First-principles data

VRuCoSi3 [R3m] / MS1 / DOS within ~0.4 eV of E_F: 0.551 states/eV per atom
HfZr2NbN4 [P4/mmm], (110)-oriented surface, 6.7 Å thick film / r2SCAN / average distance from each atom to its closest neighbor: 2.182 Å / slab thickness d between the centres of the outermost atoms: 4.791 Å / shortest interatomic distance: 2.014 Å
HgZnS2 [Pmn21] / LDA / directionally averaged hole effective mass (harmonic mean): 0.138 m₀
InAlN2 [Pna21], (100)-oriented surface, 8.6 Å thick film / PBEsol / γ_surf: 1.76 J/m2
Cd2Si2P3As [C2] / r2SCAN / formation energy: -0.26 eV per atom
NaHS [R3m], Te substituting for S, 1 in 12 / vdW-DF-C09 (remark: doubtful: it includes the strain energy of another functional's geometry) / energy of substitution: 1.51 eV
Ga4BAs5 [I-4], Se substituting for As (next to 4 Ga), 1 in 15 / rVV10 / computed maximum gap around the Fermi energy: 0.645 eV / computed energy of the lowest unoccupied state relative to the highest occupied state: 0.000 eV
Mg7Zn [P-6m2], neutral Zn vacancy, 48-atom cell / rVV10 (remark: doubtful) / DOS within ~0.4 eV of E_F: 0.344 states/eV per atom
HfZrSnS6 [R3] / rVV10 / stiffness matrix element C33: 37.41 GPa / stiffness matrix element C44: 8.42 GPa / Hill-averaged Poisson ratio: 0.268
Ti2NbSi2 [P4/mbm], neutral Si-site vacancy (VSi), 30-atom simulation cell, with respect to the elemental phases / HSE06 (remark: doubtful: it includes the strain energy of another functional's geometry) / formation energy E_f: 3.85 eV
TiPt4Se5Te5 [P3m1], P atom occupying a Te lattice site (PTe) (site 2 of 5), doped with 6.67% phosphorus / rVV10 / DOS within ~0.4 eV of E_F: 0.426 states/eV per atom / spin polarisation of the electronic states near the Fermi level: 9.31 % / largest single-site spin moment (m_max): 0.205 Bohr magnetons
LaPt2Ge [Pnma], (100)-oriented surface, 3.8 Å thick film / HISS (remark: doubtful) / DOS within ~0.2 eV of E_F: 0.453 states/eV per atom